[DFT-PBEsol] Cl1 Mn2 N1 in P3m1, at the lattice parameters of Co2NCl: magnetic moment per atom = 0.70 μB per atom
[DFT-PBE] Fe1 Na1 Nb2 O6 in P4/mmm, at p = 2.5 GPa: magnetic moment per atom = 0.32 μB per atom
[DFT-PBE] B1 Fe1 Nb1 in Fmmm: magnetic moment per atom = 0.00 μB per atom
[PBE+D3(BJ)+U] Eu1 Sr1 in Cmmm: magnetic moment per atom = 0.00 μB per atom
[WC] Co2 Fe1 Ni1 in P4mm: magnetic moment per atom = 1.62 μB per atom
[DFT-PBE] Co2 Rh1 Ru1 in P3m1, +0.75% equibiaxial strain in (0001): magnetic moment per atom = 0.79 μB per atom
[DFT-PBE] Co1 Fe1 in Cmmm, +1% [001] uniaxial strain: magnetic moment per atom = 2.13 μB per atom; vs experiment: unstrained Co1 Fe1 (ordered CsCl type, Pm-3m): saturation moment per atom = 2.5 μB (298 K, atomically ordered, approximate value)
[DFT-PBEsol] FeVO4 in Cmcm, +2.25% shear strain between [010] and [001]: magnetic moment per atom = 0.80 μB per atom